DFT results

At the HSE level, C on Si's site with added H near the interface of nitrided SiO2 on the polar faces of 4H-SiC (interface 1 of nitrided SiO2 on Si-face 4H-SiC (0001), 5.8 Å into the 4H-SiC) (remark: one site in one model; shallow levels aren't counted) shows a favoured charge state with the Fermi energy at the 4H-SiC VBM of 1 e and a stable defect charge in the n-type limit (E_F = E_CBM) of 4H-SiC of -1 e.